Simulation summary

With DFT-r2SCAN, we obtain for a neutral C monovacancy in zeta-Fe2N-type W2C (24-atom cell, W-rich) (remark: doubtful: it includes the strain energy of another functional's geometry) a formation energy of 0.3 eV. With PET-OMAD-S (machine-learned potential), we obtain for a (010) slab of Ti2CN (Cmmm) (10.6 Å film) a surface energy γ of 1.7 J m⁻². With DFT-PBEsol, we obtain for Mg6As2BiSb (Fmm2) an atomic volume of 27 Å3/atom. Calculations on Au with DFT (LDA) (remark: doubtful) yield a D(E) averaged from about 0.4 eV below to about 0.4 eV above E_F of 0.266 states/eV per atom.